Simulation summary

rhombohedral ZnInGaO4 [R3m], Ga-site Be (BeGa), modeled as ordered, net charge +1 per defect, ignoring phonon scattering by free carriers, mean over all directions; r2SCAN + T-matrix and Boltzmann transport (remark: this method missed its lab check on dopants that give free carriers; the defect's scattering is probably a little low; the real, disordered material conducts heat much less well); lattice thermal conductivity at 300 K (1e17 defects/cm³): 24.0 W/(m K); lattice thermal conductivity at 300 K (1e18 defects/cm³): 23.8 W/(m K); lattice thermal conductivity at 300 K (1e19 defects/cm³): 22.7 W/(m K); lattice thermal conductivity at 300 K (1e20 defects/cm³): 17.9 W/(m K); lattice thermal conductivity at 300 K (1e21 defects/cm³): 10.3 W/(m K)
zinc-blende GaP [F-43m], As at an interstitial site (As_i), -1 charge state, excluding phonon scattering by free carriers; r2SCAN + T-matrix and Boltzmann transport (remark: this method missed its lab check on dopants that give free carriers; the defect's scattering is probably a little low); lattice thermal conductivity at 300 K (1e17 defects/cm³): 101 W/(m K); lattice thermal conductivity at 300 K (1e18 defects/cm³): 86.0 W/(m K); lattice thermal conductivity at 300 K (1e19 defects/cm³): 52.3 W/(m K); lattice thermal conductivity at 300 K (1e20 defects/cm³): 23.4 W/(m K)
bixbyite In2O3, In-site Ba (BaIn), In site with S6 symmetry, charge state -1, free-carrier scattering neglected, defect concentration 1 × 10²⁰ cm⁻³; r2SCAN + T-matrix and Boltzmann transport (remark: this method missed its lab check on dopants that give free carriers; the defect's scattering is probably a little low); lattice thermal conductivity at 300 K (with only the defect's force-constant change): 10.5 W/(m K)
α-Al2O3 [R-3c], interstitial Fe, charge +3, 1 unpaired electron, no free-carrier scattering, 1e20 defects/cm³; r2SCAN + T-matrix and Boltzmann transport (remark: this method missed its lab check on dopants that give free carriers; the defect's scattering is probably a little low; leaves out scattering by the defect's spin or reorientation); lattice thermal conductivity at 300 K (perpendicular to c): 28.2 W/(m K); lattice thermal conductivity at 300 K (along c): 29.2 W/(m K)